Simulation summary

bare α-quartz SiO2(0001), closed by siloxane bridges, reaction SiMe3(NMe2) → SiMe3* + NMe2* (dissociative adsorption), 1.44 nm² cell
functional: HSE06-D3(BJ)//r2SCAN+rVV10
remark: r2SCAN+rVV10 missed its lab check on barriers; may be largely strain
ΔE‡ (from the adsorbed state): 3.53 eV
transition state energy with respect to the isolated reactants: 2.93 eV
reverse activation energy: 0.11 eV
overall activation energy, largest rise from any state to a later one: 3.53 eV

Si(100)-(2×1):NH2,H with one NH2 and one H per dimer and the NH2 groups aligned along one side of the row, reaction N-H* + SiMe3(NMe2) → N-SiMe3* + HNMe2 (first ligand exchange), lateral cell area of 1.18 nm²
functional: ωB97M-V//r2SCAN+rVV10
remark: r2SCAN+rVV10 missed its lab check on barriers
ΔE‡ (from the adsorbed state): 1.28 eV
transition state energy with respect to the isolated reactants: 0.74 eV
reverse barrier from the adsorbed products: 1.57 eV
overall reaction barrier, maximum energy rise from any state to a subsequent state, including product desorption: 1.28 eV

clean (001) surface of silicon with 2×1 periodicity, reaction AsH3(g) → AsH2* + H* (dissociative adsorption; AsH2 goes to the Si atom and H to the Ge atom) at the two atoms of one dimer (bare Si and bare Ge), lateral cell area of 2.36 nm²
functional: HSE06-D3(BJ)//r2SCAN+rVV10
remark: r2SCAN+rVV10 missed its lab check on barriers
ΔE‡ (from the adsorbed state): 0.82 eV
transition state energy with respect to the isolated reactants: -0.43 eV
reverse activation energy: 1.75 eV

β-phase Si3N4(0001) with surface group densities of 6.0 nm⁻² (NH2) and 6.0 nm⁻² (NH), reaction N-AlEt2* + NH3 → N-AlEt(NH2)* + C2H6 (co-reactant's ligand exchange; following N-H* + AlEt3 → N-AlEt2* + C2H6; the grafted Al is bonded to one N and two NH2 of the surface), lateral cell area of 1.50 nm²
functional: HSE06-D3(BJ)//r2SCAN+rVV10
remark: r2SCAN+rVV10 missed its lab check on barriers; a higher saddle may lie on the way; a lower path may exist
ΔE‡ (from the adsorbed state): 1.66 eV
transition state energy with respect to the isolated reactants: 1.32 eV
reverse barrier from the adsorbed products: 2.52 eV

pristine TiN(100), reaction Ru(tmm)(CO)3 → RuC7H6O3* (in which its C bonds to the surface's N; Ru(tmm)(CO)3 = tricarbonyl(trimethylenemethane)ruthenium), slab cell with a surface area of 1.16 nm²
functional: optB88-vdW//r2SCAN+rVV10
remark: r2SCAN+rVV10 missed its lab check on barriers
barrier height measured from the adsorbed state: 0.59 eV
TS energy relative to separated reactants: -0.67 eV

clean m-WO3(001), etch step COF2(g) → COF (on 1 O) + F (on 1 W) (COF2 breaking its C-F bond), A = 1.08 nm² per surface cell
functional: ωB97M-V//r2SCAN+rVV10
remark: not checked against measurements; a higher saddle may lie on the way
barrier height measured from the adsorbed state: 1.36 eV
TS energy relative to separated reactants: 0.59 eV
reverse activation energy: 0.72 eV
overall energy barrier (largest energy rise from any state to any later state): 1.36 eV